We ran DFT-r2SCAN on trigonal InAl5P6 in P3m1 (remark: doubtful: it includes the strain energy of another functional's geometry) and found that its formation enthalpy is -0.68 eV atom⁻¹.
When orthorhombic PdCoSi2 in Pmc2_1 is calculated with PET-OMat-S (machine-learned potential), the formation enthalpy is -0.53 eV atom⁻¹.
When AuCu3Sn4 in Pmma is calculated with PET-OMat-S (machine-learned potential), the formation enthalpy is -0.06 eV atom⁻¹.
When trigonal GaAlAsSb in P3m1 is calculated with PET-MAD-S 1.6 (machine-learned potential), the formation enthalpy is -0.31 eV atom⁻¹.
When TiSSe in P2/m is calculated with PET-OMat-S (machine-learned potential) (remark: doubtful: it includes the strain energy of another functional's geometry), the formation enthalpy is -1.19 eV atom⁻¹.
When TlAlSiO4 in P63 is calculated with DFT-PBE, the formation enthalpy is -2.51 eV atom⁻¹.
We ran MACE-MPA-0 (machine-learned potential) on monoclinic Ca4CTeI2 in C2/m and found that its formation enthalpy is -1.07 eV atom⁻¹.
We ran DFT-PBEsol on orthorhombic ZnCoTe2 in Pmmm and found that its formation enthalpy is 0.08 eV atom⁻¹.
When GeMoS2Se2 in Cm is calculated with DFT-PBE (remark: doubtful: it includes the strain energy of another functional's geometry), the formation enthalpy is -0.25 eV atom⁻¹.
We ran DFT-r2SCAN on monoclinic zinc tin trioxide in C2/m and found that its formation enthalpy is -1.73 eV atom⁻¹.
We ran revPBE on rhombohedral Au2In3Sn in R-3m (R-3m configuration, 25% heteroatomic pairs) (remark: doubtful: it includes the strain energy of another functional's geometry) and found that its formation enthalpy is -0.19 eV atom⁻¹.
When Sn2BiTaO6 in Fm-3m is calculated with WC (remark: doubtful: it includes the strain energy of another functional's geometry), the formation enthalpy is -1.51 eV atom⁻¹.
When MoHfC2 in P-3m1 is calculated with DFT-PBE, the formation enthalpy is -0.16 eV atom⁻¹.
When trigonal LaCd2Ge2 in P-3m1 is calculated with PET-OMat-S (machine-learned potential), the formation enthalpy is -0.37 eV atom⁻¹.
When trigonal Ge3Si2C in P3m1 is calculated with DFT-PBE, the formation enthalpy is 0.39 eV atom⁻¹.
We ran MACE-MPA-0 (machine-learned potential) on L12 Ni3Fe and found that its formation enthalpy is -0.09 eV atom⁻¹.
When trigonal ZrSiC2 in P3m1 is calculated with DFT-PBEsol, the formation enthalpy is -0.01 eV atom⁻¹.
Experimentally, ZnSiP2 (I-42d) has a formation enthalpy of -123.9 kJ/mol. We ran DFT-PBE on ZnSiP2 in Ama2 and found that its formation enthalpy is -0.26 eV atom⁻¹.
When In2Ga2SeTe3 in Fmm2 is calculated with PET-OMAD-S+D3(BJ) (machine-learned potential), the formation enthalpy is -0.29 eV atom⁻¹.
When hexagonal Ca3MnAl9Si5 in P-62m is calculated with DFT-PBE, the formation enthalpy is -0.23 eV atom⁻¹.
In experiments on MgGeO3 (phase not stated), the formation enthalpy is -1208.3 kJ/mol (298 K). When MgGeO3 in C2/m is calculated with MACE-MPA-0 (machine-learned potential), the formation enthalpy is -2.30 eV atom⁻¹.
We ran r2SCAN+D3(BJ) on TaHfSe4 in P-6m2 and found that its formation enthalpy is -1.12 eV atom⁻¹.
In experiments on NbO2 (P42/mnm), the formation enthalpy is -797 kJ/mol (rutile type). We ran DFT-r2SCAN on rutile niobium(IV) oxide and found that its formation enthalpy is -2.80 eV atom⁻¹.
When monoclinic LiAsP3O10H in C2 is calculated with DFT-PBE (remark: doubtful: it includes the strain energy of another functional's geometry), the formation enthalpy is -1.85 eV atom⁻¹.